Crystal & Symmetry & Method & Magnetic moment [μB/atom] \\
\hline
ZnAlMoO$_{4}$ & Cmcm, #63 & r²SCAN+U & 0.00 \\
ZnMnSnF6 & P-31c & r²SCAN+U & 0.56 \\
Sr$_{2}$GdCu$_{2}$IrO$_{8}$ & P4/mmm, #123 & DFT (r2SCAN) & 0.00 \\
Rb3Co(NO3)Cl4 & Pnma & r²SCAN+U & 0.00 \\